Computed values

Q: What does rev-vdW-DF2 give for an ordered monolayer of the alcohol C18H38O (R-OH → RO* + ½ H2, R = octadecyl) on bare Cu(111) (4.55 molecules per nm², 1 per cell) (remark: this kind of calculation missed its lab check)?
A: The monolayer thickness (from the uncoated surface's top atom to the molecules', not counting H) is 19.5 Å.

Q: What does rev-vdW-DF2 give for an ordered monolayer of the thiol C12H26S (R-SH → RS* + H*, R = dodecyl, H* on a surface anion) on bare rutile TiO2(110) (3.49 molecules per nm², 2 per cell) (remark: this kind of calculation missed its lab check; sensitive to the slab's thickness; protons moved, so the layer isn't quite the equation's product)?
A: The monolayer thickness (from the uncoated surface's top atom to the molecules', not counting H) is 10.3 Å.

Task: estimate the rev-vdW-DF2 result for an ordered monolayer of the carboxylic acid C12H22O2 (R-COOH → RCOO* + H*, R = undec-10-enyl, H* on a surface anion) on pristine α-Al₂O₃(0001) (5.11 molecules per nm², 1 per cell) (remark: this kind of calculation missed its lab check).
Answer: monolayer thickness (from the uncoated surface's top atom to the molecules', not counting H) 15.0 Å

Task: estimate the rev-vdW-DF2 result for an ordered monolayer of the alcohol C12H26O (R-OH → RO* + ½ H2, R = dodecyl) on bare (110)-oriented molybdenum surface (3.58 molecules per nm², 1 per cell) (remark: this kind of calculation missed its lab check).
Answer: monolayer thickness (from the uncoated surface's top atom to the molecules', not counting H) 11.6 Å